First-principles data

| Crystal | Space group | Method | Result |
|---|---|---|---|
| TiHSeCl | R3m | r2SCAN+rVV10 | 3d-projected electron count per Ti site in the occupied bands 2.8; occupied Ti 3d band centre relative to the VBM -2.93 eV; 1s-projected electron count per H site in the occupied bands 1.1; occupied H 1s band centre relative to the VBM -5.28 eV; 4p-projected electron count per Se site in the occupied bands 4.3; occupied Se 4p band centre relative to the VBM -2.32 eV |
| silicon diarsenide (SiAs2) | C2/m | r2SCAN+rVV10 | 3p-projected electron count per Si site in the occupied bands 2.4; 4s-projected electron count per As site in the occupied bands 1.7; occupied As 4s band centre relative to the VBM -10.41 eV; 4p-projected electron count per As site in the occupied bands 3.4; occupied As 4p band centre relative to the VBM -3.26 eV |
| Ti3Au2Ga3 | Immm | r2SCAN meta-GGA | 4p-projected electron count per Ga site in the occupied bands 2.5; DOS-weighted average of E − EF over occupied Ga 4p states -3.41 eV |
| CsPTeO5 | P-1 | r2SCAN meta-GGA | 5p-projected electron count per Cs site in the occupied bands 6.0; occupied Cs 5p band centre relative to the VBM -6.08 eV; 3p-projected electron count per P site in the occupied bands 1.1; occupied P 3p band centre relative to the VBM -4.97 eV; 5s-projected electron count per Te site in the occupied bands 1.5; occupied Te 5s band centre relative to the VBM -8.16 eV |